Calculated properties

Formula; Space group; Theory; Result
K3Ce3SnSe8; No. 166; r²SCAN+rVV10; "mean atoms-in-molecules (AIM) charge on K 0.81 e; mean atoms-in-molecules (AIM) charge on Ce 1.84 e; mean atoms-in-molecules (AIM) charge on Sn 1.26 e; mean atoms-in-molecules (AIM) charge on Se -1.15 e"
Rb3NaPb4; No. 63; r2SCAN meta-GGA; "nearest-neighbour spacing d(Pb–Pb) 3.06 angstrom; NN Na–Pb separation 3.24 angstrom; NN Rb–Pb separation 3.69 angstrom"
Ta6RuGa; No. 200; r2SCAN meta-GGA; bulk modulus B0 219 GPa
C10H13BiI2O2; No. 15; r²SCAN+rVV10; "electron effective mass me* along the c direction 2.9 m_0; electron effective mass along the b axis 8.4 m_0"